DFT results

According to HSE06+D3(BJ), Nb3SeS8 [C2/m] (remark: doubtful: the cell and its end members may not have kept one structure) has an energy of mixing from SeS2 and NbS2 in the C2 structure of 128.6 meV/atom.

According to DFT (PBEsol), Ca2HfZrO6 [C2/m] has a longitudinal speed of sound in a polycrystal of 6.348 km/s, a transverse speed of sound in a polycrystal of 3.438 km/s and an elastic Debye temperature of 494.1 K.

According to MS1, BaAg3Ga [I4mm] has a formation energy of -0.3 eV per atom.

According to SOGGA, In3AlAsSb3 [Pm] has a formation energy of 0.0 eV per atom.

According to PET-OMAD-S (machine-learned potential), Cd2SnPbGe2P2As2 [P1] has a volume of 24 Å³ per atom.

At the DFT (PBEsol) level, L12-ordered CrPt3 (+1.5% biaxial strain in the (001) plane) shows a lowest optical phonon at the zone centre (negative if imaginary) of 114.9 cm⁻¹.

At the PET-MAD-S 1.6 (machine-learned potential) level, ordered Sr0.5Ca0.5Br2 [Cmmm] (remark: without LO-TO splitting) shows a highest zone-center phonon of 192 cm⁻¹.

At the PET-OMat-S (machine-learned potential) level, Ba2CoAl [R3m] shows an elastic constant C11 of 34.57 GPa, an elastic constant C12 of 22.08 GPa, an elastic constant C13 of -0.16 GPa, an elastic constant C33 of 0.57 GPa and an elastic constant C44 of -0.40 GPa.

At the DD-r²SCANH level, Rh4As4SeS3 [R3] shows a computed band gap of 1.6 eV.

At the AM05 level, Ag2Sn3 [P-3m1] shows a formation energy of 0.1 eV per atom.

At the DFT (PBEsol) level, CdAlSbSe [R3m] shows a volume of 29 Å³ per atom.

At the DFT (r2SCAN) level, InAl2B2As5 [R3m] (+1.12% shear strain between [11-20] and [0001]) shows a mean distance to the nearest neighbour of 2.260 Å, a shortest distance from As to its first shell of neighbours of 2.074 Å and a longest distance from As to its first shell of neighbours of 2.528 Å.

At the rVV10 level, ordered ZrBr2.5Cl0.5 [Amm2] shows a density of states within about 0.4 eV of the Fermi level of 0.611 states/eV per atom, a shear modulus (Hill average) of 9.07 GPa, a Young's modulus (Hill average) of 22.45 GPa and a Poisson's ratio (Hill average) of 0.238.

According to WC, Cd2Pb2SeTe3 [P3m1] has an electron effective mass of 0.23 electron masses.

At the hybrid DFT (HSE06) level, Cs2YbCl4 [I4/mmm] (at 1.5 GPa) shows a lattice constant a of 5.340 Å, a lattice constant c of 16.99 Å, a density of 3.981 g/cm³, a mean distance to the nearest neighbour of 2.874 Å, a shortest distance from Cl to its first shell of neighbours of 2.670 Å and a longest distance from Cl to its first shell of neighbours of 2.733 Å.

According to BEEF-vdW, Ba4Zn [I4/m] has a density of states within about 0.2 eV of the Fermi level of 1.347 states/eV per atom.

At the HSE06+D3 level, HHgCl3 [P-1] (at 1.5 GPa) shows a computed band gap of 4.2 eV.

At the hybrid DFT (HSE06) level, CaMg4Ge3 [P4/mmm] shows a computed band gap of 0.0 eV.

At the DFT (r2SCAN) level, In2S2Te [Immm] shows a density of 5.111 g/cm³, a mean distance to the nearest neighbour of 2.662 Å, a lattice constant a of 3.919 Å, a lattice constant b of 5.394 Å, a lattice constant c of 12.95 Å and a mean distance from the In site to its 6 nearest neighbours of 2.756 Å.

At the r²SCAN+D3(BJ) level, Zn8Sn3GeO16 [Cm] shows a volume of 11 Å³ per atom.

According to revPBE0, CsLiTeCl6 [P312] (at 6 GPa) has a computed band gap of 3.7 eV.

At the MACE-MPA-0 (machine-learned potential) level, CaCuN [P4_2/mmc] shows an elastic constant C44 of 37.70 GPa, a Poisson's ratio (Hill average) of 0.262, a longitudinal speed of sound in a polycrystal of 5.841 km/s, a transverse speed of sound in a polycrystal of 3.317 km/s and an elastic Debye temperature of 441.1 K.

According to DSH, rock-salt MgO has a computed band gap of 8.5 eV. In the lab, MgO (Fm-3m) shows a band gap of 7.67 eV (rocksalt, direct).

According to PET-OMat-S+D3(BJ) (machine-learned potential), Au2N2C2SO [Pm] (+3% biaxial strain in the (001) plane) (remark: without LO-TO splitting) has a highest zone-center phonon of 2225 cm⁻¹.